Simulation summary

HfZr6N7 [#12] by BEEF-vdW => D(E) averaged from about 0.4 eV below to about 0.4 eV above EF 0.323 states/eV per atom
YMn2Ge2 [I4/mmm], neutral Y-on-Mn antisite, 25-atom cell by r2SCAN => D(E) averaged from about 0.4 eV below to about 0.4 eV above EF 0.526 states/eV per atom, spin polarization around the Fermi energy -38.43 %, total spin magnetic moment of the cell 31.2 μ_B, maximum site-projected spin moment 3.656 μ_B
Cs3OsO4 [#139], neutral Cs vacancy (VCs) (4-fold site), simulation box of 32 atoms by HSE06 => D(E) averaged from about 0.4 eV below to about 0.4 eV above EF 0.007 states/eV per atom, total spin magnetic moment of the cell 3 μ_B, maximum site-projected spin moment 0.425 μ_B
MgSc2Pd3 [#123], neutral Pd vacancy (VPd) (next to 6 Pd and 8 Sc), simulation box of 24 atoms by HSE06 => D(E) averaged from about 0.4 eV below to about 0.4 eV above EF 0.472 states/eV per atom
Fr2KCdF6 [I4/m], S substituting for F (site 1 of 2), 1 in 18 by HSE06 (remark: doubtful: the average over energy may be far from the value at the Fermi level itself, and can even change the other way) => D(E) averaged from about 0.4 eV below to about 0.4 eV above EF 0.451 states/eV per atom
YNb17C9 [#160] by r2SCAN+SOC => D(E) averaged from about 0.4 eV below to about 0.4 eV above EF 0.474 states/eV per atom
Mg2Ge2Se3Te3 [#8] by PBEsol (remark: doubtful: it relaxed to a cell whose proportions differ from the given one's by over 8%) => D(E) averaged from about 0.4 eV below to about 0.4 eV above EF 0.228 states/eV per atom
Fe3O4 [#38], Al incorporated on the Fe sublattice (AlFe) (site 1 of 2), 1 of 18 replaced by r2SCAN => D(E) averaged from about 0.4 eV below to about 0.4 eV above EF 0.252 states/eV per atom, spin polarization around the Fermi energy -13.89 %, total spin magnetic moment of the cell 4.943 μ_B, maximum site-projected spin moment 3.825 μ_B
Ni3In2Se2 shandite by r2SCAN => D(E) averaged from about 0.4 eV below to about 0.4 eV above EF 0.475 states/eV per atom
PdAuBi4 [#14] by vdW-DF2 => D(E) averaged from about 0.4 eV below to about 0.4 eV above EF 0.491 states/eV per atom
Pt2B [#194], Ta incorporated on the Pt sublattice (TaPt), 1 of 16 replaced by LDA => D(E) averaged from about 0.4 eV below to about 0.4 eV above EF 0.505 states/eV per atom
Hf2NbAl [P4/mmm] by rev-vdW-DF2 => D(E) averaged from about 0.4 eV below to about 0.4 eV above EF 1.008 states/eV per atom
Ir2B3 [#194], neutral B vacancy (VB) (6-fold site), simulation box of 70 atoms by r2SCAN => D(E) averaged from about 0.4 eV below to about 0.4 eV above EF 0.219 states/eV per atom
La2Ag4ZnGa3 [#115], neutral Ga vacancy (VGa) (4-fold site), simulation box of 30 atoms by r2SCAN => D(E) averaged from about 0.4 eV below to about 0.4 eV above EF 0.620 states/eV per atom
BaSr3Pd2Ag6Ga8 [#42] by HSE06 => D(E) averaged from about 0.4 eV below to about 0.4 eV above EF 0.416 states/eV per atom
PdAgF4 [P21/c] by HSE06 => D(E) averaged from about 0.4 eV below to about 0.4 eV above EF 0.167 states/eV per atom
A15 Nb3Si by r2SCAN+SOC => D(E) averaged from about 0.4 eV below to about 0.4 eV above EF 1.018 states/eV per atom
Pd9Cu2Zn [#123], neutral interstitial H (H_i), simulation box of 48 atoms by HSE06 => D(E) averaged from about 0.4 eV below to about 0.4 eV above EF 0.641 states/eV per atom
Co2Pt3Cu7 [Cmmm] by r2SCAN => D(E) averaged from about 0.4 eV below to about 0.4 eV above EF 0.503 states/eV per atom, spin polarization around the Fermi energy -37.17 %, maximum site-projected spin moment 2.106 μ_B, mixing enthalpy with respect to Cmmm Co5Cu7 and Cmmm Pt5Cu7 -51.07 meV atom⁻¹
V4MoCr3 [Pmmm] by PBEsol => D(E) averaged from about 0.4 eV below to about 0.4 eV above EF 0.954 states/eV per atom
HfTe3 [#11], S incorporated on the Te sublattice (STe) (site 1 of 3), 1 of 24 replaced by rev-vdW-DF2 => D(E) averaged from about 0.4 eV below to about 0.4 eV above EF 0.288 states/eV per atom
Ba2YPd3Sb4 [#21], Pt incorporated on the Pd sublattice (PtPd) (4-fold site), 1 of 9 replaced by HSE06 => D(E) averaged from about 0.4 eV below to about 0.4 eV above EF 0.310 states/eV per atom
Zr2IrCo [#123] by HSE06 (remark: not the ground state) => D(E) averaged from about 0.4 eV below to about 0.4 eV above EF 0.396 states/eV per atom, spin polarization around the Fermi energy 44.48 %, maximum site-projected spin moment 1.899 μ_B
CsCl-type RuAl, Sb incorporated on the Al sublattice (SbAl), doped with 12.5% antimony by r2SCAN (remark: doubtful) => D(E) averaged from about 0.4 eV below to about 0.4 eV above EF 0.564 states/eV per atom
Ta2Se [P4/nmm] by r2SCAN+rVV10 => D(E) averaged from about 0.4 eV below to about 0.4 eV above EF 0.558 states/eV per atom
Pt7Ag5 [Pmm2], Au substituting for Pt (site 1 of 5), 1 in 21 by HSE06 => D(E) averaged from about 0.4 eV below to about 0.4 eV above EF 0.474 states/eV per atom
TiPt12Sn3 [#123], In incorporated on the Sn sublattice (InSn) (site 1 of 2), 1 of 6 replaced by BEEF-vdW => D(E) averaged from about 0.4 eV below to about 0.4 eV above EF 0.397 states/eV per atom
Ta4Nb4CN3 [#156], Sb incorporated on the Ta sublattice (SbTa) (site 2 of 4), 1 of 16 replaced by r2SCAN+SOC => D(E) averaged from about 0.4 eV below to about 0.4 eV above EF 0.426 states/eV per atom
MoFe4Pt [#216] by PBEsol (remark: doubtful) => D(E) averaged from about 0.4 eV below to about 0.4 eV above EF 0.781 states/eV per atom, spin polarization around the Fermi energy -2.88 %, maximum site-projected spin moment 1.695 μ_B
Ba2Mg4In3Ga [#21], Sn incorporated on the In sublattice (SnIn) (4-fold site), 1 of 9 replaced by HSE06 => D(E) averaged from about 0.4 eV below to about 0.4 eV above EF 0.505 states/eV per atom
Ti4Al3 [#65], Zn incorporated on the Al sublattice (ZnAl), 1 of 12 replaced by HSE12s => D(E) averaged from about 0.4 eV below to about 0.4 eV above EF 0.495 states/eV per atom
TaWSSe3 [#8], Sb incorporated on the Se sublattice (SbSe) (site 1 of 6), 1 of 12 replaced by r2SCAN => D(E) averaged from about 0.4 eV below to about 0.4 eV above EF 0.292 states/eV per atom